Simulation summary

We ran optB88-vdW//r2SCAN+rVV10 on the reaction Ru(tmm)(CO)3 → Ru(tmm)(CO)2* + CO (Ru(tmm)(CO)3 = tricarbonyl(trimethylenemethane)ruthenium) at a full inhibitor layer of benzoic acid (bound by PhCOOH + OH* → C7H5O2* + H2O; 0.7 per nm²) on methylated amorphous SiO2 with 2.8 × 10¹⁴ Si-CH3/cm² and 1.4 × 10¹⁴ OH/cm² (SiOCH model) (1.45 nm² cell) (remark: not checked against measurements; one patch of a glass that a learned potential made; the slab may have a lower form) and found that its transition-state energy relative to the separated reactants is 0.81 eV, its Ea from the adsorbed state is 1.61 eV, its shift of the transition-state energy by the inhibitor, inhibited less uninhibited surface, each at its best site is -0.13 eV, its reaction energy from the separated reactants to the adsorbed products is 0.42 eV and its overall energy change of reaction from isolated reactants to isolated products is 0.88 eV.
We ran rev-vdW-DF2//r2SCAN+rVV10 on the reaction Ru(acac)2(CO)2 → C12H13O6Ru* + H* (by C-H scission; Ru(acac)2(CO)2 = bis(acetylacetonato)dicarbonylruthenium) on bare Ru(0001) (1.57 nm² cell) (remark: r2SCAN+rVV10 missed its lab check on barriers) and found that its transition-state energy relative to the separated reactants is -2.73 eV.